Calculated properties

| Compound | Symmetry | Case | Functional | Remark | Result |
|---|---|---|---|---|---|
| monoclinic ZrO2 | - | Ta_Zr–Al_Zr complex, charge -1, spin 1/2, about C1 symmetry, nucleus: O with 1 Ta at 2.02 Å and 2 Zr at 2.12 to 2.14 Å, 2.02 Å from the atom with the most spin | DD-PBE0 on HSE06 geometries | - | a_iso(¹⁷O) 2.98 MHz; electron–nuclear dipolar coupling constant T for ¹⁷O (A∥ = A_iso + 2T) -2.61 MHz; ¹⁷O nuclear quadrupole coupling e²Qq/h -1.45 MHz; atomic spin population (Voronoi partitioning) 0.024 electrons |
| alpha-Al2O3 | R-3c | vanadium (V, which isn't a vacancy) on Al's site, charge +1, spin 1/2, about C1 symmetry, nucleus: O with 3 Al at 1.87 to 2.00 Å and 1 V at 1.91 Å, 1.91 Å from the atom with the most spin | PBEsol on HSE06 geometries | - | a_iso(¹⁷O) 2.89 MHz; electron–nuclear dipolar coupling constant T for ¹⁷O (A∥ = A_iso + 2T) -6.64 MHz; ¹⁷O nuclear quadrupole coupling e²Qq/h 2.71 MHz; atomic spin population (Voronoi partitioning) 0.035 electrons |
| β-Ga2O3 | - | point defect Au_Ga, charge +1, spin 1/2, on the Ga site with 6 O at a mean 2.00 Å, about C1 symmetry, nucleus: O with 3 Ga at 1.87 to 2.05 Å and 1 Au at 2.25 Å, 2.25 Å from the atom with the most spin | r2SCAN on HSE06 geometries | in a test radical the isotropic part was over 25% off the all-electron value | a_iso(¹⁷O) -83.1 MHz; electron–nuclear dipolar coupling constant T for ¹⁷O (A∥ = A_iso + 2T) -32.5 MHz |
| ordered Hf0.5Zr0.5O2 | Pc | point defect Co_Hf, polar orthorhombic phase, Hf and Zr in alternate (001) planes, charge -2, spin 3/2, about C1 symmetry, nucleus: O with 2 Zr at 2.08 to 2.20 Å, 1 Hf at 2.16 Å and 1 Co at 2.28 Å, 2.28 Å from the atom with the most spin | r2SCAN on HSE06 geometries | in a test radical the isotropic part was over 25% off the all-electron value | a_iso(¹⁷O) -9.34 MHz; electron–nuclear dipolar coupling constant T for ¹⁷O (A∥ = A_iso + 2T) -2.56 MHz |
| wurtzite ZnO | - | Na_Zn–N_O complex, charge +2, spin 1, about C1 symmetry, nucleus: O with 4 Zn at 1.93 to 1.98 Å, 3.15 Å from the atom with the most spin | r2SCAN on HSE06 geometries | in a test radical the isotropic part was over 25% off the all-electron value | a_iso(¹⁷O) -4.52 MHz; electron–nuclear dipolar coupling constant T for ¹⁷O (A∥ = A_iso + 2T) -1.71 MHz |
| low quartz (SiO2) | - | K_i–C_Si complex, charge 0, spin 1/2, about C1 symmetry, nucleus: O with 1 C at 1.31 Å and 1 Si at 1.62 Å, 1.31 Å from the atom with the most spin | DD-PBE0 on HSE06 geometries | - | a_iso(¹⁷O) -73.8 MHz; electron–nuclear dipolar coupling constant T for ¹⁷O (A∥ = A_iso + 2T) -15.2 MHz; ¹⁷O nuclear quadrupole coupling e²Qq/h -10.2 MHz; atomic spin population (Voronoi partitioning) 0.086 electrons |
| monoclinic HfO2 | P21/c | Sn_Hf–Nb_Hf complex, charge 0, spin 1/2, about C1 symmetry, nucleus: O with 1 Nb at 2.16 Å and 3 Hf at 2.16 to 2.26 Å, 2.16 Å from the atom with the most spin | DD-PBE0 on HSE06 geometries | - | a_iso(¹⁷O) 0.64 MHz; electron–nuclear dipolar coupling constant T for ¹⁷O (A∥ = A_iso + 2T) -4.39 MHz; ¹⁷O nuclear quadrupole coupling e²Qq/h -1.13 MHz; atomic spin population (Voronoi partitioning) 0.038 electrons |
| tetragonal HfSiO4 | I41/amd | Si_Hf–Si_Hf complex, charge +3, spin 3/2, about C1 symmetry, nucleus: O with 1 Si at 1.70 Å and 1 Hf at 2.36 Å, with the most spin | DD-PBE0 on HSE06 geometries | - | a_iso(¹⁷O) -14.6 MHz; electron–nuclear dipolar coupling constant T for ¹⁷O (A∥ = A_iso + 2T) -43.8 MHz; ¹⁷O nuclear quadrupole coupling e²Qq/h -15.0 MHz; atomic spin population (Voronoi partitioning) 0.902 electrons |
| zircon-type ZrSiO4 | - | point defect F_O, charge 0, spin 1/2, about Cs symmetry, nucleus: O with 1 Si at 1.62 Å and 2 Zr at 2.12 to 2.19 Å, 2.12 Å from the atom with the most spin | r2SCAN on HSE06 geometries | this charge is never the stable one; in a test radical the isotropic part was over 25% off the all-electron value | a_iso(¹⁷O) 0.08 MHz; electron–nuclear dipolar coupling constant T for ¹⁷O (A∥ = A_iso + 2T) -1.49 MHz |
| bixbyite Y2O3 | - | V_Y–V_O complex, charge 0, spin 1/2, on the Y site with 6 O at a mean 2.28 Å, about C1 symmetry, nucleus: O with 3 Y at 2.14 to 2.19 Å, 3.27 Å from the atom with the most spin | PBEsol on HSE06 geometries | this charge is never the stable one | a_iso(¹⁷O) -3.19 MHz; electron–nuclear dipolar coupling constant T for ¹⁷O (A∥ = A_iso + 2T) -8.08 MHz; ¹⁷O nuclear quadrupole coupling e²Qq/h -1.93 MHz; atomic spin population (Voronoi partitioning) 0.056 electrons |
| monoclinic InGaZnO4 | P2/m | Zn_Ga–Li_Zn complex, Ga and Zn ordered in rows, charge +1, spin 3/2, about C1 symmetry, nucleus: O with 1 Ga at 1.93 Å and 2 Zn at 2.06 to 2.08 Å, 5.87 Å from the atom with the most spin | DD-PBE0 on HSE06 geometries | - | a_iso(¹⁷O) -16.9 MHz; electron–nuclear dipolar coupling constant T for ¹⁷O (A∥ = A_iso + 2T) -38.7 MHz; ¹⁷O nuclear quadrupole coupling e²Qq/h -11.7 MHz; atomic spin population (Voronoi partitioning) 0.749 electrons |
| hexagonal La2O3 | P-3m1 | Ge on La's site next to Ge on La's site, charge -1, spin 1/2, about C1 symmetry, nucleus: O with 1 Ge at 1.82 Å and 3 La at 2.51 to 2.74 Å, 1.82 Å from the atom with the most spin | DD-PBE0 on HSE06 geometries | this charge is never the stable one | a_iso(¹⁷O) -51.1 MHz; electron–nuclear dipolar coupling constant T for ¹⁷O (A∥ = A_iso + 2T) -18.1 MHz; ¹⁷O nuclear quadrupole coupling e²Qq/h -5.33 MHz; atomic spin population (Voronoi partitioning) 0.108 electrons |
| B1 MgO | - | V_Mg–Li_Mg complex, charge 0, spin 1/2, about C2v symmetry, nucleus: O with 1 O at 1.33 Å, 1 Li at 2.07 Å and 2 Mg at 2.32 Å, with the most spin, mean of 2 alike | r2SCAN on HSE06 geometries | in a test radical the isotropic part was over 25% off the all-electron value | a_iso(¹⁷O) -66.7 MHz; electron–nuclear dipolar coupling constant T for ¹⁷O (A∥ = A_iso + 2T) -79.3 MHz |
| rutile SnO2 | P42/mnm | N on O's site next to Zn on Sn's site, charge 0, spin 1/2, about C1 symmetry, nucleus: O with 1 N at 1.34 Å, 1 Zn at 2.15 Å and 1 Sn at 2.27 Å, part of the defect, 1.34 Å from the atom with the most spin | r2SCAN on HSE06 geometries | in a test radical the isotropic part was over 25% off the all-electron value | a_iso(¹⁷O) -45.3 MHz; electron–nuclear dipolar coupling constant T for ¹⁷O (A∥ = A_iso + 2T) -42.7 MHz |
| rutile GeO2 | - | point defect Cu_Ge, charge +1, spin 2, about C2v symmetry, nucleus: O with 1 Cu at 1.98 Å and 2 Ge at 1.98 to 2.04 Å, 1.98 Å from the atom with the most spin, mean of 2 alike | DD-PBE0 on HSE06 geometries | - | a_iso(¹⁷O) -24.7 MHz; electron–nuclear dipolar coupling constant T for ¹⁷O (A∥ = A_iso + 2T) -29.7 MHz; ¹⁷O nuclear quadrupole coupling e²Qq/h -11.4 MHz; atomic spin population (Voronoi partitioning) 0.943 electrons |
| anatase TiO2 | I41/amd | N_O–N_O complex, charge -1, spin 1/2, about C1 symmetry, nucleus: O with 3 Ti at 1.92 to 2.00 Å, 2.53 Å from the atom with the most spin | DD-PBE0 on HSE06 geometries | this charge is never the stable one | a_iso(¹⁷O) -1.40 MHz; electron–nuclear dipolar coupling constant T for ¹⁷O (A∥ = A_iso + 2T) -2.35 MHz; ¹⁷O nuclear quadrupole coupling e²Qq/h -1.08 MHz; atomic spin population (Voronoi partitioning) 0.015 electrons |